Computed values

At the r²SCAN level, an unsupported 1.34-nm-thick nanosheet with (010) faces, made of NiSi (space group Pnma) (8 monolayers, 300 K, transport along [100], projected onto atomic spheres) shows a G_layer/G_total (ballistic, layer 1 from the top, Ni/Si) of 16.5 %, a G_layer/G_total (ballistic, layer 2 from the top, Ni/Si) of 11.8 %, a G_layer/G_total (ballistic, layer 3 from the top, Ni/Si) of 10.9 % and a G_layer/G_total (ballistic, layer 4 from the top, Ni/Si) of 10.8 %.
At the r²SCAN level, an unsupported 0.76-nm-thick nanosheet with (100) faces, made of Rh (space group Fm-3m) (slab of 4 atomic layers, ordered N adlayer (6.9 atoms/nm²) on the top surface, 300 K, transport along [011], projected onto atomic spheres) shows a G_ads/G_total (ballistic, adsorbed N) of 1.8 %, a ballistic conductance projected onto layer 1 from the top, normalized to the total of 20.3 %, a ballistic conductance projected onto layer 2 from the top, normalized to the total of 24.3 %, a ballistic conductance projected onto layer 3 from the top, normalized to the total of 26.0 % and a ballistic conductance projected onto layer 4 from the top, normalized to the total of 27.5 %.